First-principles data

formula, system, method, remark, relative change in out-of-plane lattice spacing from bulk to film center at the same in-plane lattice [%], avg. out-of-plane polar cation–anion offset (bulk) [Å]
(001)-oriented SrRuO3/P4mm-KNbO3/SrRuO3 heterostructure with SrO-terminated electrodes under short-circuit boundary conditions, "17 cation planes thick, ending in NbO2, cubic perovskite SrRuO3 strained to fit the film, abrupt single-domain model", r2SCAN+rVV10, not checked against measurements, -0.8, 0.14